First-principles data

We ran revTPSS on Ge3PbC6 (R3m) and found that its density of states within about 0.2 eV of the Fermi level is 0.113 states/eV per atom. When Zr2VGe6 (C222, no. 21) is calculated with r²SCAN+SOC, the density of states within about 0.2 eV of the Fermi level is 0.353 states/eV per atom. When Ni3Au2CuSn2 (Pm) (-1.2% uniaxial strain along [100]) is calculated with r²SCAN+SOC, the density of states within about 0.2 eV of the Fermi level is 0.520 states/eV per atom. We ran PBEsol+SOC on CrCo4Ga3 (P4/mmm) and found that its density of states within about 0.2 eV of the Fermi level is 0.662 states/eV per atom, its largest spin moment on one atom is 1.492 μB and its largest orbital moment on one atom, in size is 0.026 μB. When WCu8 (I4/mmm, no. 139) is calculated with DFT (r2SCAN), the density of states within about 0.2 eV of the Fermi level is 0.442 states/eV per atom. We ran rMGGAC on ZnGa3 (P4/mmm, no. 123) (+1% strain applied along the [110] axis) (remark: doubtful: the run may have ended in a false, metastable or unconverged electronic or spin state) and found that its density of states within about 0.2 eV of the Fermi level is 0.358 states/eV per atom and its mean Fermi velocity is 13.13 10⁵ m/s. When Co3Cu3Sn2 (Pmmm, no. 47) is calculated with DFT (PBEsol), the density of states within about 0.2 eV of the Fermi level is 0.965 states/eV per atom, the spin polarisation near the Fermi level is -43.87 % and the largest spin moment on one atom is 0.806 μB. When Ge2Te3 (P-31m, no. 162) (+0.5% strain applied along the [0001] axis) is calculated with rev-vdW-DF2, the density of states within about 0.2 eV of the Fermi level is 0.441 states/eV per atom, the energy relative to the unstrained cell is 0.046 meV/atom and the uniaxial stress, positive in tension is 0.140 GPa. We ran rev-vdW-DF2 on LaPdAl (P-6m2) and found that its density of states within about 0.2 eV of the Fermi level is 0.862 states/eV per atom and its mean Fermi velocity is 4.207 10⁵ m/s. When ScPt6Cd (P4/mmm) is calculated with DFT (PBEsol), the density of states within about 0.2 eV of the Fermi level is 0.822 states/eV per atom, the shear modulus (Hill average) is 88.18 GPa, the Young's modulus (Hill average) is 234.0 GPa, the elastic constant C11 is 312.0 GPa, the elastic constant C12 is 182.9 GPa and the elastic constant C13 is 182.2 GPa. When TiCo2P2 (I4/mmm, no. 139) is calculated with DFT (r2SCAN), the density of states within about 0.2 eV of the Fermi level is 0.446 states/eV per atom, the spin polarisation near the Fermi level is 5.36 % and the largest spin moment on one atom is 0.626 μB. When NiAl2Cu3 (Pmmm, no. 47) is calculated with PBEsol+SOC, the density of states within about 0.2 eV of the Fermi level is 0.295 states/eV per atom.